Calculated properties

Meep, on r²SCAN+U with the gap of HSE06 gives delafossite CuCoO2 (R-3m) (gap: HSE06, wavelength: 246, period: 100, width: 30, height: 150) a wire-grid polarizer extinction ratio at 246 nm of 48.0 dB and a wire-grid polarizer transmittance at 246 nm of 39 %.